With LAK ΔSCF on r²SCAN geometries, we obtain for a Ta atom (bonded to 6 N at 2.17 to 2.38 Å and 1 Ta at 2.82 Å; 4.3 Å into the electrode from the electrode's outer plane) in a stack of (001)-oriented monoclinic HfO2 between (001)-oriented TaN electrodes (remark: atoms' shifts narrowly missed their lab check; one small model of the interface; the stack has a lower, rebuilt form) a ΔBE (Ta 4f, Fermi-referenced solid minus vacuum-referenced TaF5 gas) of -11.85 eV and a ΔBE (Ta 4f, vs. electrode-interior mean) of 0.02 eV. With LAK ΔSCF on r²SCAN geometries, we obtain for a Ta atom (bonded to 1 O at 2.19 Å and 5 C at 2.20 to 2.30 Å; in the electrode's outer plane) in a stack of monoclinic HfO2(001) between TaC(001) electrodes (remark: atoms' shifts narrowly missed their lab check; one small model of the interface) a ΔBE (Ta 4f, Fermi-referenced solid minus vacuum-referenced TaF5 gas) of -11.69 eV and a ΔBE (Ta 4f, vs. electrode-interior mean) of 0.15 eV. With LAK ΔSCF on r²SCAN geometries, we obtain for a Ta atom (bonded to 6 N at 2.14 to 2.26 Å; 4.4 Å into the electrode from the electrode's outer plane) in a stack of TaN(001)/amorphous SiO2/TaN(001) with an excess of 4.0 O atoms nm⁻² (remark: atoms' shifts narrowly missed their lab check; one small model of the interface) a ΔBE (Ta 4f, Fermi-referenced solid minus vacuum-referenced TaF5 gas) of -11.71 eV and a ΔBE (Ta 4f, vs. electrode-interior mean) of 0.03 eV. Calculations on a Ta atom (bonded to 1 O at 2.02 Å and 5 N at 2.14 to 2.34 Å; bonded to the added O; 4.3 Å into the electrode from the electrode's outer plane) at interstitial O (3.3 Å into the electrode from the electrode's outer plane) in a stack of amorphous Al2O3 between TaN(001) electrodes with 4.8 more O per nm² with PBEsol ΔSCF on r²SCAN geometries (remark: atoms' shifts narrowly missed their lab check; one small model of the interface; the stack has a lower, rebuilt form; includes a wider rearrangement of the stack) yield a ΔBE (Ta 4f, Fermi-referenced solid minus vacuum-referenced TaF5 gas) of -11.35 eV, a ΔBE of Ta 4f (reference: mean line inside the electrode, defect absent) of -0.07 eV, an initial-state contribution to the Ta 4f core-level shift relative to the mean line position inside the electrode without the defect of -0.10 eV and a ΔE_B(Ta 4f), final-state component, with zero at the mean line inside the electrode of the defect-free stack of 0.03 eV.